First-principles data

rev-vdW-DF2 gives substitutional lead on the tin site (Pb(Sn)) (site 3 of 4) in tetragonal MgLa2Sn9 (space group P4/mmm) (1 of 18 replaced) a substitution energy of 0.2 eV.
HSE predicts that the (001) surface of SrNiAl2 (space group Cmcm) (10.7 Å film) has a calculated band gap of 0.0 eV.
HSE gives a neutral B interstitial in Y3Au2Al (space group P4/mmm) (24-atom cell, from the pure elements) (remark: doubtful: it includes the strain energy of another functional's geometry) a formation energy of 1.0 eV.
GGA-PBEsol gives orthorhombic IrRh (space group Pmmn) a density of states within about 0.2 eV of the Fermi level of 1.071 states/eV per atom.
optB88-vdW predicts that Ti2Co3Ir3 (space group R-3m) has a formation energy of -0.5 eV/atom.
MVS gives the (11-20) facet of trigonal CsMoTeO6 (space group P312) (film 10.7 angstroms in thickness) an ionization energy of 7.5 eV.
PET-MAD-S 1.6 (machine-learned potential) gives a neutral boron-site vacancy (V(B)) (3-fold site) in orthorhombic CaW2B6 (space group Immm) (relative to the pure elements, supercell of 27 atoms) a formation energy of 2.2 eV.
GGA-PBEsol gives monoclinic Sc4Ni4Ga3Si (space group P2/m) a longitudinal speed of sound in a polycrystal of 6.086 km/s, a transverse speed of sound in a polycrystal of 3.416 km/s and an elastic Debye temperature of 464.1 K.